First-principles data

Crystal; System; Theory; Mean Bader charge of Be [e]; Mean Bader charge of Hf [e]; Mean Bader charge of O [e]
Be-doped polar orthorhombic HfO2 (Pca2₁) with Be on 3.12% of cation sites and charge-compensating vacancies on 1.56% of O sites; clamped to the polar phase's (111) plane at -2% biaxial strain, in its own lowest orientation, one quasi-random Hf31BeO63 cell; r²SCAN+rVV10; 1.76; 2.72; -1.37